Computed values

one H substituting for O in amorphous In-Ga-Zn oxide (In:Ga:Zn = 3:2:1), site average by HISS + transition-state theory with r2SCAN prefactors (remark: a learned potential made the glass; not checked against measurements; in r2SCAN it would probably ionise first at some sites) -> log10 of the lowest-barrier hop's rate per second (charge +1, H moves among the metals, at 100 °C) -8.3, log10 of the lowest-barrier hop's rate per second (charge +1, H moves among the metals, at 250 °C) -2.1
oxygen vacancy in amorphous indium–gallium oxide (In:Ga atomic ratio 1:2), site average by HISS + transition-state theory with r2SCAN prefactors (remark: a learned potential made the glass; not checked against measurements; in r2SCAN it would probably ionise first at most sites; a larger cell would probably lower r2SCAN's barrier at most sites) -> log10 of the lowest-barrier hop's rate per second (charge 0, the vacancy moves, at 100 °C) -13.2, log10 of the lowest-barrier hop's rate per second (charge 0, the vacancy moves, at 250 °C) -5.6, log10 of the lowest-barrier hop's rate per second (charge 0, the vacancy moves, at 400 °C) -1.3
an interstitial N2 molecule in amorphous In-Ga oxide (In:Ga = 1:1), mean over sites beside voids by DD-PBE0 + transition-state theory with r2SCAN prefactors (remark: a learned potential made the glass; not checked against measurements; a lower hop is often missed; one hop doesn't show how mobile it is) -> log10 of the lowest-barrier hop's rate per second (charge 0, N2 moves to another place, at 100 °C) -15.6, log10 of the lowest-barrier hop's rate per second (charge 0, N2 moves to another place, at 250 °C) -7.6, log10 of the lowest-barrier hop's rate per second (charge 0, N2 moves to another place, at 400 °C) -3.1
interstitial hydrogen in amorphous indium gallium zinc oxide (In:Ga:Zn = 1:3:2), site average by HSE06 + transition-state theory with r2SCAN prefactors (remark: a learned potential made the glass; not checked against measurements; in r2SCAN it would probably ionise first at some sites; leaves out hops that are too fast for the theory, which lowers the mean) -> log10 of the lowest-barrier hop's rate per second (charge -1, H moves among the metals, at 400 °C) 6.8
interstitially incorporated N2 molecule in amorphous indium-gallium oxide (In:Ga molar ratio of 1:5), mean across sites adjacent to voids by HSE06 (relaxed in HSE06) + transition-state theory with r2SCAN prefactors (remark: a learned potential made the glass; not checked against measurements; a lower hop is often missed; one hop doesn't show how mobile it is) -> log10 of the lowest-barrier hop's rate per second (charge 0, N2 moves to another place, at 100 °C) -14.9, log10 of the lowest-barrier hop's rate per second (charge 0, N2 moves to another place, at 250 °C) -7.2, log10 of the lowest-barrier hop's rate per second (charge 0, N2 moves to another place, at 400 °C) -2.9
H_i in a-InGaZnO4 (quench rate 3 K/ps), site average by r2SCAN + transition-state theory (remark: a learned potential made the glass; not checked against measurements; leaves out hops that are too fast for the theory, which lowers the mean) -> log10 of the lowest-barrier hop's rate per second (charge +1, the proton moves to another O, at 400 °C) 8.4